Computed values

* Mo5Cr11 [Pm]: r²SCAN+rVV10 net magnetic moment 0.0 μB per atom
* LiSc3O4 [I4/mmm]: r2SCAN bulk modulus 178 GPa